{"formula": "Sn2SSe", "sg": "P4/mmm", "case": "+1.6% uniaxial strain along [100], other dimensions held", "xc": "DFT-PBEsol", "lowest optical phonon at the zone centre (negative if imaginary) [cm⁻¹]": -70.31}
{"formula": "Al3AsPSb", "sg": "Cm, No. 8", "xc": "MS2", "energy of formation [eV per atom]": -0.49}
{"formula": "CsTlTiCl6", "sg": "P3m1", "xc": "DFT-r2SCAN", "hole mass (harmonic mean over directions) [m_e]": 1.816}
{"formula": "Mn2Ti Laves phase", "case": "on the lattice of HfMn2", "xc": "DFT-PBEsol", "density of states within about 0.4 eV of the Fermi level [states/eV per atom]": 1.357}
{"formula": "NaTl-type LiCd", "sg": "Fd-3m", "xc": "DFT-PBE", "volume [Å³ per atom]": 18.9}
{"formula": "ordered Mg0.4Cd0.2Zn0.4Te", "sg": "Imm2, No. 44", "xc": "MACE-MPA-0 (machine-learned potential)", "volume [Å³ per atom]": 33.0}
{"formula": "zinc blende CdTe", "sg": "F-43m, No. 216", "case": "-0.5% uniaxial strain along [111]", "xc": "DFT-PBEsol", "lattice constant a [Å]": 6.489, "density [g/cm³]": 5.836, "mean distance to the nearest neighbour [Å]": 2.808, "shortest distance from Cd to its first shell of neighbours [Å]": 2.808, "longest distance from Cd to its first shell of neighbours [Å]": 2.810, "mean transverse strain [%]": 0.151, "lab value": "unstrained CdTe (F-43m): density 5.85 g/cm³ (300 K); unstrained CdTe (sphalerite, F-43m): a = 6.477 Å (298 K)"}
{"formula": "ordered Hf0.5Zr0.5C", "sg": "R-3m, No. 166", "case": "+2% biaxial strain in the (0001) plane", "xc": "DFT-r2SCAN", "remark": "without LO-TO splitting", "top optical phonon [cm⁻¹]": 667}